Task: estimate the r2SCAN meta-GGA result for a (001) film of Rh2B (about 8 Å thick).
Answer: work function Φ 5.04 eV

Q: What does MS0 give for the (110) surface plane of V$_3$Mo$_2$Ru intermetallic (space group P4/mmm) (6.4 Å thick film)?
A: The work function Φ is 4.73 eV.

Task: estimate the r2SCAN meta-GGA result for the (001) surface plane of Ca$_5$Pd$_2$ intermetallic (space group C2/c) (3.8 Å thick film).
Answer: work function Φ 2.69 eV

Task: estimate the HSE06 hybrid DFT result for neutral Cl$_{\mathrm{Zr}}$ in a sheet of zirconium chloride ZrCl (supercell of 36 atoms) (remark: doubtful).
Answer: work function Φ 4.50 eV

Task: estimate the DFT (PBEsol) result for the (110) surface plane of Sc$_4$RhGa$_3$ intermetallic (space group P4/mmm) (11.6 Å thick film).
Answer: work function Φ 3.94 eV

Q: What does DFT (PBEsol) give for the (10-10) surface of ZrCoGa (space group P-62m) (7.9 Å film)?
A: The work function Φ is 4.11 eV.

Task: estimate the r2SCAN+SOC result for the (110) surface plane of PtAg intermetallic (space group P4/nmm) (3.9 Å thick film).
Answer: work function Φ 5.04 eV

Task: estimate the DFT (PBEsol) result for neutral V$_{\mathrm{S}}$ (site 2 of 3) in a sheet of TiSnS$_3$Se (supercell of 36 atoms) (remark: doubtful).
Answer: work function Φ 5.64 eV

Task: estimate the r2SCAN meta-GGA result for a film with its surfaces parallel to the (101) planes of ZrCo$_2$Ni$_4$ intermetallic (slab thickness of about 11 Å, indexed in the ordered cell, Ni atoms nearest the surface replaced with Au) (remark: doubtful: the cell isn't fully relaxed).
Answer: work function Φ 4.89 eV

Q: What does DFT-LDA give for the (010) surface plane of titanium niobium boride Ti$_2$NbB$_4$ (space group Immm) (8.1 Å thick film)?
A: The work function Φ is 4.31 eV.

Task: estimate the DFT (PBEsol) result for the (001) surface plane of SrAuSn$_2$ intermetallic (space group Cmcm) (4.6 Å thick film).
Answer: work function Φ 3.92 eV

Task: estimate the DFT (PBEsol) result for the (100) surface plane of magnesium antimonide Mg$_5$Sb (space group Cmmm) (6.6 Å thick film).
Answer: work function Φ 3.83 eV

Q: What does vdW-DF3-opt2 give for the (100) surface plane of vanadium cobalt nickel silicide VCoNi$_2$Si$_5$ (space group Imm2) (7.6 Å thick film)?
A: The work function Φ is 4.90 eV.

Q: What does MS-B86bl give for the (101) surface of VRh (space group P4/mmm) (4.3 Å film) (remark: doubtful: the cells may differ in a second way, such as a distortion that only some of them made, so their differences needn't come from the stated change)?
A: The work function Φ is 4.57 eV.

Task: estimate the mTASK result for the (101) surface plane of PdAg$_4$Zn$_5$ intermetallic (space group P4/mmm) (9.1 Å thick film).
Answer: work function Φ 3.58 eV

Task: estimate the DFT (PBEsol) result for the (110) surface plane of Ba$_2$Rh intermetallic (space group P4$_2$/mnm) (10.1 Å thick film).
Answer: work function Φ 2.13 eV

Q: What does r2SCAN+SOC give for the (110) surface of Heusler Rh2CuSn (space group Fm-3m) (4.3 Å film)?
A: The work function Φ is 4.78 eV.

Task: estimate the r2SCAN+SOC result for the (100) surface of RhAu3Cu4 (space group C2/m) (6.0 Å film).
Answer: work function Φ 4.98 eV

Task: estimate the SOGGA result for the (010) surface of eta-AuSn4 (space group Ccce) (17.6 Å film).
Answer: work function Φ 4.01 eV

Task: estimate the DFT (PBEsol) result for the (001) surface plane of titanium vanadium carbide Ti$_2$V$_2$C$_3$ (space group C2/m) (14.8 Å thick film).
Answer: work function Φ 3.74 eV

Task: estimate the r2SCAN+D3(BJ) result for the (100) surface plane of CaPd$_2$PAs (space group I4mm) (6.3 Å thick film).
Answer: work function Φ 4.00 eV

Q: What does HISS give for N substituting for S (next to 1 Hf and 2 V) in a sheet of Hf2VS4Te2 (1 in 12) (remark: doubtful: this k-mesh is coarse for a metal)?
A: The work function Φ is 5.86 eV.

Task: estimate the TM result for a two-dimensional crystal of zirconium vanadium selenide ZrVSe$_4$ (space group P2/m) (layer count 2).
Answer: work function Φ 5.61 eV

Q: What does mBEEF give for the (0001) surface plane of calcium palladium silicide Ca$_2$Pd$_6$Si (space group R$\bar{3}$m) (20.2 Å thick film)?
A: The work function Φ is 4.46 eV.

Task: estimate the optB88-vdW result for the (10$\bar{1}$0) surface plane of yttrium rhodium silicide Y$_2$Rh$_3$Si (space group P6$_3$/mmc) (14.2 Å thick film).
Answer: work function Φ 3.42 eV

Task: estimate the r2SCAN+rVV10 result for the (110) surface plane of Sc$_5$Pt$_4$Zn intermetallic (space group P4/mmm) (9.4 Å thick film).
Answer: work function Φ 3.79 eV

Task: estimate the HSE06 hybrid DFT result for the (11-20) surface of Ru2BiO6 (space group P-31m) (5.2 Å film).
Answer: work function Φ 5.85 eV

Task: estimate the DFT (PBEsol) result for the (11$\bar{2}$0) surface plane of La$_2$Y$_3$ intermetallic (space group R$\bar{3}$m) (3.6 Å thick film) (remark: doubtful: the cells may differ in a second way, such as a distortion that only some of them made, so their differences needn't come from the stated change).
Answer: work function Φ 2.82 eV

Q: What does HSE06 hybrid DFT give for the (001) surface plane of Zr$_3$CoBi intermetallic (space group P2$_1$/m) (13.9 Å thick film)?
A: The work function Φ is 3.29 eV.

Task: estimate the BEEF-vdW result for the (10$\bar{1}$0) surface plane of magnesium platinum gallium germanide Mg$_3$PtGa$_3$Ge$_2$ (space group P$\bar{6}$2m) (11.7 Å thick film).
Answer: work function Φ 3.95 eV

Q: What does r2SCAN meta-GGA give for the (0001) surface plane of titanium tin oxide Ti$_6$Sn$_2$O (space group P$\bar{3}$m1) (4.7 Å thick film)?
A: The work function Φ is 4.44 eV.

Task: estimate the DFT (PBEsol) result for the (100) surface plane of MgSc$_2$Au$_2$ intermetallic (space group P4/mbm) (11.5 Å thick film).
Answer: work function Φ 3.53 eV